Relaxed structures from a DFT study of CHCHCCHCHCHC adsorbed on Ni/Si-terminated NiSi(010) (axes b < a < c)

They can include metastable forms and reference structures, such as a clean host or a free molecule. Learned potentials proposed many of the starting structures, and made any amorphous part.

A slab (C7H5Ni40Si40), relaxed in rev-vdW-DF2 with the first 32 atoms held:
92
Lattice="11.2008 0 0 -5.6004 10.3126 0 0 0 22.5" pbc="T T F"
Ni 1.742 0.04 6
Ni 7.342 0.04 6
Si -0.473 0.931 6
Si 5.128 0.931 6
Ni 1.058 2.618 6
Ni 6.659 2.618 6
Si 3.273 3.509 6
Si 8.873 3.509 6
Ni 1.742 5.196 6
Ni 7.343 5.196 6
Si -0.473 6.087 6
Si 5.128 6.087 6
Ni 1.058 7.774 6
Ni 6.659 7.774 6
Si -2.328 8.666 6
Si 3.273 8.666 6
Si 2.328 1.647 7.682
Si 7.928 1.647 7.682
Ni -1.058 2.538 7.682
Ni 4.542 2.538 7.682
Si 0.473 4.225 7.682
Si 6.073 4.225 7.682
Ni -1.742 5.117 7.682
Ni 3.858 5.117 7.682
Si -3.273 6.803 7.682
Si 2.328 6.803 7.682
Ni -1.058 7.695 7.682
Ni 4.542 7.695 7.682
Si 0.473 9.382 7.682
Si 6.073 9.382 7.682
Ni -1.742 10.273 7.682
Ni 3.858 10.273 7.682
Ni 7.339 0.067 9.34
Si -0.454 0.937 9.343
Si 5.126 0.967 9.342
Ni 1.052 2.632 9.341
Si 5.156 6.074 9.338
Ni 6.665 7.788 9.331
Si -2.352 8.692 9.319
Si 3.208 8.668 9.277
Ni 1.745 0.074 9.359
Ni 6.666 2.645 9.382
Si 3.27 3.517 9.376
Si 8.886 3.513 9.374
Ni 1.735 5.186 9.379
Ni 7.347 5.202 9.427
Si -0.477 6.053 9.367
Ni 1.043 7.777 9.353
Ni -1.043 7.717 10.918
Ni 4.518 7.713 10.883
Ni 3.876 10.208 10.949
Ni 3.851 0.01 11.015
Si 7.951 1.621 11.02
Ni -1.058 2.466 11.015
Si -3.22 6.85 11.047
Si 2.339 6.811 11
Si 0.47 9.432 11.005
Si 6.056 9.382 10.998
Si 2.275 1.674 11.087
Ni 4.502 2.534 11.063
Si 0.471 4.151 11.075
Si 6.015 4.239 11.079
Ni -1.738 5.092 11.107
Ni 3.89 5.178 11.069
Ni 6.637 2.624 12.519
Ni 1.722 5.269 12.54
Ni 0.987 7.822 12.483
Ni 7.49 0.023 12.622
Ni 1.713 0.06 12.648
Si 3.203 3.578 12.634
Ni 7.263 5.293 12.588
Si -0.423 6.104 12.649
Ni 6.812 7.931 12.636
Si -2.223 8.705 12.648
Si 5.279 0.824 12.681
Si 8.732 3.491 12.696
Si 3.128 8.424 12.734
Ni 1.136 2.646 12.787
Si 5.138 6.35 12.754
Si 9.794 0.6 13.066
C -1.157 2.396 13.496
C 4.341 7.659 13.992
C 5.594 9.967 13.969
C 5.582 8.523 14.192
C -0.118 2.785 14.398
C 0.991 0.477 14.597
C 0.924 1.899 14.799
H -0.124 3.785 14.844
H 3.845 7.341 14.926
H 6.214 8.203 15.037
H -3.852 10.277 15.207
H 1.677 2.308 15.477

A slab (C7H5Ni40Si40), relaxed in rev-vdW-DF2 with the first 32 atoms held:
92
Lattice="11.2008 0 0 -5.6004 10.3126 0 0 0 22.5" pbc="T T F"
Ni 1.742 0.04 6
Ni 7.342 0.04 6
Si -0.473 0.931 6
Si 5.128 0.931 6
Ni 1.058 2.618 6
Ni 6.659 2.618 6
Si 3.273 3.509 6
Si 8.873 3.509 6
Ni 1.742 5.196 6
Ni 7.343 5.196 6
Si -0.473 6.087 6
Si 5.128 6.087 6
Ni 1.058 7.774 6
Ni 6.659 7.774 6
Si -2.328 8.666 6
Si 3.273 8.666 6
Si 2.328 1.647 7.682
Si 7.928 1.647 7.682
Ni -1.058 2.538 7.682
Ni 4.542 2.538 7.682
Si 0.473 4.225 7.682
Si 6.073 4.225 7.682
Ni -1.742 5.117 7.682
Ni 3.858 5.117 7.682
Si -3.273 6.803 7.682
Si 2.328 6.803 7.682
Ni -1.058 7.695 7.682
Ni 4.542 7.695 7.682
Si 0.473 9.382 7.682
Si 6.073 9.382 7.682
Ni -1.742 10.273 7.682
Ni 3.858 10.273 7.682
Si -0.455 0.931 9.347
Ni 6.663 2.61 9.348
Si 3.234 3.473 9.34
Si 5.187 6.092 9.286
Ni 6.677 7.801 9.33
Si 3.218 8.68 9.287
Ni 1.753 0.068 9.365
Ni 7.325 0.056 9.371
Si 5.098 0.928 9.369
Ni 1.047 2.627 9.354
Si 8.904 3.519 9.38
Ni 1.729 5.196 9.362
Ni 7.372 5.21 9.412
Si -0.484 6.092 9.379
Ni 1.033 7.799 9.383
Si -2.328 8.695 9.353
Ni 3.849 5.125 10.894
Ni 4.525 7.692 10.873
Si 7.97 1.648 11.008
Ni -1.028 2.486 11.018
Ni 4.495 2.498 11.037
Si 6.027 4.154 10.967
Si 2.364 6.824 10.994
Ni -1.095 7.741 11.044
Si 6.066 9.377 10.994
Ni 3.902 10.224 10.998
Si 2.263 1.665 11.125
Si 0.504 4.178 11.079
Ni -1.704 5.145 11.108
Si -3.298 6.884 11.096
Si 0.463 9.423 11.07
Ni -1.777 10.294 11.117
Ni 6.66 2.643 12.526
Ni 7.301 5.211 12.474
Ni 1.801 5.283 12.545
Si 5.21 5.956 12.496
Ni 1.099 7.837 12.524
Ni 7.528 0.087 12.631
Ni 1.643 0.033 12.69
Si 5.311 0.862 12.701
Si 8.761 3.537 12.666
Si 3.299 3.594 12.658
Si -0.353 6.14 12.655
Ni 6.471 7.838 12.731
Si 3.237 8.537 12.708
Si -2.422 8.638 12.742
Ni 1.171 2.707 12.819
Si 9.856 0.747 13.083
C -1.132 2.533 13.51
C 4.617 7.999 13.912
C -5.523 10.265 14.055
C -0.126 3.014 14.4
C 5.647 8.856 14.388
H 4.392 7.135 14.552
C 1.053 0.795 14.68
H -0.183 4.041 14.777
C 0.945 2.208 14.866
H 6.268 8.523 15.231
H 1.835 0.302 15.274
H 1.673 2.671 15.536
